DFT results

| crystal | symmetry | case | theory | remark | result |
|---|---|---|---|---|---|
| Bi_ad on free-standing ML phosphorene | - | - | dielectric-dependent range-separated hybrid r2SCAN | - | favored charge state with the Fermi energy at the gap centre 0.00 e; stable charge state, max. 1 e; lowest accessible stable charge state q -1 e |
| monoclinic ZrO2 | P21/c | Hf on Zr's site, charge 0, atom: Zr with 7 O at 2.05 to 2.28 Å, 3.9 Å from the defect | r2SCAN | - | ground-state q_Bader(Zr) 2.66 e; shift in the QTAIM atomic charge of Zr from its value in the defect-free crystal 0.00 e |
| amorphous InGaZnO4 of low density (5.24 g/cm³) | - | O atom (bonded to 3 Ga at 1.85 to 1.92 Å), defect-free, quenched sample 2 | LAK on r2SCAN geometries | such values missed their lab check; a learned potential made the glass | ¹⁷O C_Q 5.56 MHz |
| wurtzite gallium(III) nitride | P63mc | F at an interstitial site, charge +1, atom: F with 1 N at 1.52 Å and 1 Ga at 1.92 Å, part of the defect | PBEsol ΔSCF on r2SCAN geometries | such values missed their lab check, which had only other elements; less sure, as charge may have moved towards the hole | F 1s XPS chemical shift vs. F on the N site (q = +2) -0.16 eV |